Calculated properties

Calculations on InGa2Sn(101) surface (P4/nmm) (d_slab = 4.1 Å) with PET-OMat-S (machine-learned potential) yield a surface energy of 0.36 J/m2.
Calculations on Nb6WPd(100) surface (I4/mmm) (d_slab = 11.4 Å) with PBEsol yield a surface energy of 2.51 J/m2.
With r2SCAN+rVV10, we obtain for ScNbO4(110) surface (C2/m) (d_slab = 11.1 Å) a surface energy of 0.92 J/m2.
With r2SCAN, we obtain for MnRhCoZn(110) surface (F-43m) (d_slab = 4.1 Å) a surface energy of 1.62 J/m2.
With LDA, we obtain for SrZn3(100) surface (Pmmn) (d_slab = 10.7 Å) (remark: doubtful: it includes the strain energy of another functional's geometry) a surface energy of 0.96 J/m2.
With HISS, we obtain for MgGa2Al2(100) surface (I4/mmm) (d_slab = 10.3 Å) (remark: doubtful: it includes the strain energy of another functional's geometry) a surface energy of 0.85 J/m2.
With r2SCAN, we obtain for Zr3C2(11-20) surface (R-3m) (d_slab = 6.6 Å) a surface energy of 2.65 J/m2.
Calculations on La2SbTe3(100) surface (P4/nmm) (d_slab = 11.1 Å) with MACE-MPA-0 (machine-learned potential) yield a surface energy of 0.66 J/m2.
Calculations on the (001) surface of NiZnAs (P4/nmm) (22.1 Å film) with r2SCAN yield a surface energy of 0.99 J/m2.
Calculations on Co2AlSi(110) surface (P4/mmm) (d_slab = 3.8 Å) with HSE06 (remark: doubtful: it includes the strain energy of another functional's geometry) yield a surface energy of 1.38 J/m2.
With WC, we obtain for CaMgLa2(110) surface (P4/mmm) (d_slab = 14.1 Å) (remark: doubtful: it includes the strain energy of another functional's geometry) a surface energy of 0.87 J/m2.
Calculations on W4Pt5Cu(101) surface (P4/mmm) (d_slab = 10.8 Å) with optPBE-vdW (remark: doubtful: it includes the strain energy of another functional's geometry) yield a surface energy of 2.49 J/m2.
Calculations on the (110) surface of FeCo4 (I4/m) (8.8 Å film) with r2SCAN yield a surface energy of 2.85 J/m2.
With r2SCAN, we obtain for LaGa3Al(100) surface (I4mm) (d_slab = 11.2 Å) a surface energy of 0.69 J/m2.
Calculations on the (110) surface of CoCu2Al2 (I4mm) (6.3 Å film) with MACE-MPA-0 (machine-learned potential) yield a surface energy of 1.38 J/m2.
With r2SCAN, we obtain for Cd3Zn2S5(100) surface (C2) (d_slab = 8.9 Å) a surface energy of 0.90 J/m2.
Calculations on WMo2Ru3(11-20) surface (P-6m2) (d_slab = 8.2 Å) with HSE06 (remark: doubtful: it includes the strain energy of another functional's geometry) yield a surface energy of 2.84 J/m2.
With r2SCAN+rVV10, we obtain for LaScNiP2(10-10) surface (P6_3mc) (d_slab = 3.5 Å) (remark: doubtful: it includes the strain energy of another functional's geometry) a surface energy of 1.72 J/m2.
Calculations on ScSbTe(100) surface (I4/mmm) (d_slab = 8.3 Å) with WC (remark: doubtful: it includes the strain energy of another functional's geometry) yield a surface energy of 0.69 J/m2.
With PBEsol, we obtain for L12 TiAl3(111) surface (Pm-3m) (d_slab = 4.6 Å) a surface energy of 1.43 J/m2.
With HSE06, we obtain for Zr2NiP2(10-10) surface (P6_3/mmc) (d_slab = 6.5 Å) (remark: doubtful: it includes the strain energy of another functional's geometry) a surface energy of 2.29 J/m2.
Calculations on Au2In(100) surface (Cmc2_1) (d_slab = 6.6 Å) with PET-OMAD-S (machine-learned potential) (remark: doubtful: the cells may differ in a second way, such as a distortion that only some of them made, so their differences needn't come from the stated change) yield a surface energy of 0.96 J/m2.
Calculations on K3NbSe2Te2(110) surface (Fmm2) (d_slab = 8.1 Å) with PBEsol yield a surface energy of 0.18 J/m2.
With HSE06, we obtain for the (010) surface of TiTaMo4 (Cmmm) (4.8 Å film) (remark: doubtful: it includes the strain energy of another functional's geometry) a surface energy of 4.13 J/m2.